Computed values

Crystal, Symmetry, Case, Theory, Remark, Result
reaction TiCpCl3(g) + 12 Al(CH3)2Cl(g) → Al3Ti(s) + 6 Al(CH3)Cl2(g) + 3 AlCl(g) + 5/2 C2H2(g) + 18 CH3(g), -, -, r2SCAN+rVV10//rev-vdW-DF2, "this method missed its lab check, putting depositions too far uphill", "electronic reaction energy ΔE_r 41.49 eV; ΔG_rxn (200 °C, each gas at 1 bar) 28.95 eV; ΔG_rxn (300 °C, each gas at 1 bar) 26.74 eV; ΔG_rxn (400 °C, each gas at 1 bar) 24.55 eV"
bare a-HfO₂, -, "butanethiol adsorbed, 1.19 nm² surface unit cell", rev-vdW-DF2//r2SCAN+rVV10, this method missed its lab check on desorption; one patch of a glass that a learned potential made, "molecular adsorption energy, E(surface + molecule) − E(surface) − E(molecule) -1.48 eV"
alpha-Al₂O₃, #167, "V_{O}, total spin moment of 0 μB in the +2 charge state and 1 μB in the +1 charge state", HISS, -, mass-weighted atomic displacement between the relaxed +2 and +1 charge states 1.83 amu^½ Å; largest shift in atomic position between the relaxed +2 and +1 charge states 0.18 angstrom
cobalt interstitial in amorphous SiO₂, -, "q = +2, midgap Fermi level, mean over the most stable site in each supercell", PBEsol on r2SCAN geometries, not checked against measurements; a learned potential made the glass, solution energy with respect to elemental bulk Co 4.89 eV; solution energy referenced to the isolated Co atom -0.93 eV
amorphous InGaZnO4 of low density (5.53 g/cm³), -, "H atom (neighbours In at 1.69 Å (which has 3 O); nearest O at 2.50 and 2.67 Å) at an O vacancy holding one H (charge -1; as H on metal; the missing O was bonded to 2 In and 1 Zn; nearest metals Zn at 1.7 Å, In at 1.7 Å, In at 2.3 Å, Zn at 3.2 Å and In at 3.3 Å)", r2SCAN, "such values missed their lab check, which had only other elements; a learned potential made the glass; metals trap two of the electrons, and in HSE06 such forms are almost never as stable as charge +1", ²H C_Q 0.069 MHz; EFG tensor asymmetry 0.04
gas-phase dissociation GeEtCl2 → GeEtCl + Cl, -, -, ωB97M-V//ωB97X-D3(BJ), not checked against measurements, energy required to break the bond at T = 0 K 2.65 eV
amorphous indium gallium zinc oxide with an atomic ratio of In:Ga:Zn = 3:1:2, -, "O atom (bonded to 1 In, 1 Ga and 2 Zn; 3.29 Å from the defect) at an O vacancy holding one H (charge -1; as H on metal; the missing O was bonded to 2 In and 2 Zn; nearest metals In at 1.3 Å, In at 1.7 Å, In at 2.8 Å, Zn at 3.8 Å and Ga at 3.8 Å)", HSE06 on r2SCAN geometries, "such values missed their lab check; a learned potential made the glass; metals trap two of the electrons, and in HSE06 such forms are almost never as stable as charge +1", ¹⁷O C_Q 2.96 MHz
"HexSH adsorbed on bare θ-TaN(0001), ending in Ta", -, "molecular adsorption, coverage 1.12 nm⁻²", rev-vdW-DF2, "the surface is metastable, as it has a lower form; at best metastable, as a reacted form is lower in r2SCAN+rVV10", d_min(S_ads-Ta_surf) 2.46 angstrom
reaction MoOBr₃(g) + e⁻ → MoBr₃⁺(g) + O⁻(g) + e⁻, -, -, ωB97M-V//ωB97X-D3(BJ), not checked against measurements, thermodynamic threshold (T = 0 K) 13.22 eV
AgInLi₂, #216, -, r2SCAN, not checked against measurements, "Sharvin conductance per unit area through the (001) plane 0.774 ×10¹⁵ S/m²; Sharvin conductance per unit area through the (110) plane 0.752 ×10¹⁵ S/m²; Sharvin conductance per unit area through the (111) plane 0.775 ×10¹⁵ S/m²; ⟨G/A⟩ in the ballistic limit, averaged over all plane normals 0.766 ×10¹⁵ S/m²"
otherwise clean GaN(11-20), -, "reaction CH3* + H* → CH4(g) (recombinative desorption) at two bonded surface atoms (Ga-CH3 and N-H), 1.14 nm² cell", HSE06-D3(BJ)//r2SCAN+rVV10, r2SCAN+rVV10 missed its lab check on barriers, "E_a 2.13 eV; energy barrier of the reverse surface reaction, from adsorbed products 1.41 eV"
amorphous In-Ga-Zn oxide (In:Ga:Zn = 1:2:1), -, "Ga atom (bonded to 4 O at 1.84 to 1.89 Å), defect-free, quenched sample 4", HSE06 on r2SCAN geometries, such values missed their lab check; a learned potential made the glass, ⁷¹Ga QCC (C_Q) -17.4 MHz